First-principles data

formula, symmetry, theory, remark, formation enthalpy [eV/atom]
Hf1 Nb1 S6 Sn1, #8, r2SCAN+D3(BJ), doubtful: it includes the strain energy of another functional's geometry, -1.2
Mg2 S5 Se3 Zn6, #156, r²SCAN, -, -1.1